Computed values

Within N12, a Cu substitutional on Ag in Y-Pd-Ag compound Y<sub>2</sub>Pd<sub>5</sub>Ag in No. 139 (1 out of 4) (remark: doubtful: it includes the strain energy of another functional's geometry) is found to have a ΔE<sub>sub</sub> of 0.08 eV.

Within r²SCAN, the (10-10) surface of ScAuIn in P63/mmc (12.4 Å film) is found to have an average nearest-neighbor distance ⟨d<sub>NN</sub>⟩ of 2.783 Å, a vertical distance between the film's topmost and bottommost nuclei of 10.77 Å and a shortest nearest-neighbor distance of 2.616 Å.